a (10-11)-oriented AlB2-type chromium diboride surface (3.9 Å film) was studied in r2SCAN, where its net magnetic moment equals 0.33 μB per atom.
Si substituting for P (Si_{P}) in As4Ca3P2Sr3 in P-62m (1 in 6) was studied in vdW-DF2 (remark: doubtful), where its net spin moment of the cell equals 0.499 μB and its largest spin moment on one atom equals 0.068 μB.
Within optB88-vdW, a (0 1 0)-oriented Cd4Se2Te3Zn surface in Imm2 (6.6 Å film) is found to have an electron affinity of 4.06 eV.
Within r2SCAN+D3(BJ), Pb substituting for Bi (Pb_{Bi}) in BiIO3Te in P21/c (1 in 4) is found to have a lattice constant a of 9.325 Å, a lattice constant b of 7.214 Å, a lattice constant c of 7.954 Å, a mean distance from the doped site to its 5 nearest neighbours of 2.506 Å and a change in volume per atom of 3.179 %.